{"formula": "plasma-free, thermal ALD of TiSi₂ on the Si-terminated (111) face of its C54 polymorph, dosing Ti(C₆H₆)₂ before SiH₃N(CH₃)₂", "case": "doses: 10 Pa for 2 s then 100 Pa for 10 s, with 5 s purges", "xc": "a mean-field microkinetic model on optB88-vdW//rev-vdW-DF2 (worse than guessing on published processes)", "remark": "this model missed its lab check; the model has no sink for the precursor's carbon, so any that stays limits growth; saturation is unsure, as dense layers rebuild the surface; no growth of TiSi2, with solid SiC favoured; that may be false, as this functional puts deposition too far uphill; not yet steady", "net Si growth per cycle (400 °C) [atoms/nm²]": 0.00, "net Ti growth per cycle (400 °C) [atoms/nm²]": 0.00}
{"formula": "thermal ALD of TaSi2 on Si-terminated TaSi2(10-12) from TaCp(CO)4, then SiH2I2", "case": "doses: 10 Pa for 2 s then 100 Pa for 10 s, with 5 s purges", "xc": "a mean-field microkinetic model on RPBE//rev-vdW-DF2 (worse than guessing on published processes)", "remark": "this model missed its lab check; the model has no sink for the precursor's carbon, so any that stays limits growth; saturation is unsure, as dense layers rebuild the surface; no growth of TaSi2; that may be false, as this functional puts deposition too far uphill", "net Si growth per cycle (400 °C) [atoms/nm²]": 0.00, "net Ta growth per cycle (400 °C) [atoms/nm²]": 0.00}
{"formula": "thermal-mode ALD of WSi₂, step 1 W(C₆H₆)₂, step 2 SiH₃N(CH₃)₂, on the Si-terminated tetragonal WSi₂(112) growth surface", "case": "doses: 10 Pa for 2 s then 100 Pa for 10 s, with 5 s purges", "xc": "a mean-field microkinetic model on r2SCAN+rVV10//rev-vdW-DF2 (worse than guessing on published processes)", "remark": "this model missed its lab check; the model has no sink for the precursor's carbon, so any that stays limits growth; saturation is unsure, as dense layers rebuild the surface; no growth of WSi2, with solid Si3N4 favoured; that may be false, as this functional puts deposition too far uphill; not yet steady; the lack of growth may be false, as a ligand can't leave in the model", "net Si growth per cycle (200 °C) [atoms/nm²]": 0.00, "net W growth per cycle (200 °C) [atoms/nm²]": 0.00}